[the study of a defect (r2SCAN, against HSE06's band edges, with one trapped carrier's self-interaction removed)] BaSr3Ti4O12 (barium strontium titanium oxide) (#107), In_Ti: E_form (mid-gap Fermi level, growth conditions favoring the defect) = 0.39 eV
[the study of a defect (r2SCAN, against HSE06's band edges)] AgCuGa2O4 (P-6m2), interstitial Si: E_form (mid-gap Fermi level, growth conditions favoring the defect) = 7.18 eV